{"formula": "HfTi3Se8", "sg": "C2/m, no. 12", "case": "under 1 GPa", "xc": "vdW-DF2", "DOS within ~0.4 eV of EF [states/eV per atom]": 0.292}
{"formula": "MgHfRh4Zn2", "sg": "I4mm", "xc": "DFT-LDA", "DOS within ~0.4 eV of EF [states/eV per atom]": 0.373}
{"formula": "Au6InSn", "sg": "Fmmm, no. 69", "xc": "rMS-RPBEl", "DOS within ~0.4 eV of EF [states/eV per atom]": 0.338}
{"formula": "InGaAs2", "sg": "Fd-3m, no. 227", "xc": "DFT-LDA", "DOS within ~0.4 eV of EF [states/eV per atom]": 0.546}
{"formula": "PdNi4Cu4In3", "sg": "P3m1, no. 156", "xc": "r2SCAN-L", "DOS within ~0.4 eV of EF [states/eV per atom]": 0.533}
{"formula": "VSeS", "sg": "Pm, no. 6", "case": "same cell size and shape as TaSeS", "xc": "BEEF-vdW", "DOS within ~0.4 eV of EF [states/eV per atom]": 0.584, "spin polarization near the Fermi level [%]": 22.37, "largest local magnetic moment (spin contribution) [μ_B]": 1.084}
{"formula": "UPdBi2", "sg": "P4/nmm", "xc": "LDA (VWN)", "DOS within ~0.4 eV of EF [states/eV per atom]": 1.972, "largest local magnetic moment (spin contribution) [μ_B]": 1.985}
{"formula": "Ti4CoNi3Si4", "sg": "Pm, no. 6", "case": "uniaxial strain ∥ [010]: -1.5%", "xc": "r²SCAN", "DOS within ~0.4 eV of EF [states/eV per atom]": 0.588, "strain energy Es [meV per atom]": 1.853, "stress along the uniaxial loading direction (positive for tension) [GPa]": -2.980}